DFT results

Compound	Space group	Functional	Result
BaRhTaO₆	P312	DFT-r2SCAN	effective mass of conduction electrons within the a–b plane 6.6 m0
NaGeCl₃	P2₁/c	DFT-HSE06	computed Eg 4.3 eV
Y₄GeTe₄	C2/m	r²SCAN+rVV10	yttrium 4d occupation number per atom 1.9; germanium 4s occupation number per atom 1.4; germanium 4s band centre (filled states only, Fermi level at zero) -7.85 eV; germanium 4p occupation number per atom 3.4; germanium 4p band centre (filled states only, Fermi level at zero) -1.38 eV; tellurium 5s occupation number per atom 1.7
CaMn₄O₈	P1̄	r²SCAN+U	effective electron mass at 4° to the c direction 0.79 m0; me* (18° from a*) 2.0 m0